Ag in Fm-3m, one nitrogen atom captured by a single vacancy, equilibrium vacancies, 1 bar N2, compound formation excluded; RPBE on rescaled r²SCAN geometries (remark: not checked against measurements; a site further from the vacancy may bind it more); base-10 logarithm of the solid solubility of nitrogen at 100 °C in atoms per matrix atom: -57.4; base-10 logarithm of the solid solubility of nitrogen at 400 °C in atoms per matrix atom: -33.2; base-10 logarithm of the solid solubility of nitrogen at 800 °C in atoms per matrix atom: -21.9
cobalt silicide CoSi in P213, nitrogen interstitial defect (N_i), 1 bar N2 atmosphere, in the absence of compound formation; r²SCAN (remark: not checked against measurements); base-10 logarithm of the solid solubility of nitrogen at 100 °C in atoms per matrix atom: -44.1; base-10 logarithm of the solid solubility of nitrogen at 400 °C in atoms per matrix atom: -26.5; base-10 logarithm of the solid solubility of nitrogen at 800 °C in atoms per matrix atom: -18.2
tungsten silicide WSi2 in I4/mmm, nitrogen interstitial defect (N_i), NH3 and H2 partial pressures of 1 bar each, compound formation neglected; r²SCAN (remark: not checked against measurements); base-10 logarithm of the solid solubility of nitrogen at 100 °C in atoms per matrix atom: -51.5; base-10 logarithm of the solid solubility of nitrogen at 400 °C in atoms per matrix atom: -28.0; base-10 logarithm of the solid solubility of nitrogen at 800 °C in atoms per matrix atom: -17.0
Ta in Im-3m, one nitrogen atom captured by a single vacancy, equilibrium vacancies, 1 bar N2, compound formation excluded; r²SCAN+rVV10 on rescaled r²SCAN geometries (remark: not checked against measurements; beyond the dilute limit, so only a formal value); base-10 logarithm of the solid solubility of nitrogen at 100 °C in atoms per matrix atom: -0.2; base-10 logarithm of the solid solubility of nitrogen at 400 °C in atoms per matrix atom: -1.5
tungsten carbide WC in P-6m2, nitrogen interstitial defect (N_i), N kicks out one C and occupies its site, N2 partial pressure of 1 bar, neglecting compound formation; r²SCAN+rVV10 on rescaled r²SCAN geometries (remark: not checked against measurements); base-10 logarithm of the solid solubility of nitrogen at 100 °C in atoms per matrix atom: -57.0; base-10 logarithm of the solid solubility of nitrogen at 400 °C in atoms per matrix atom: -33.8; base-10 logarithm of the solid solubility of nitrogen at 800 °C in atoms per matrix atom: -23.0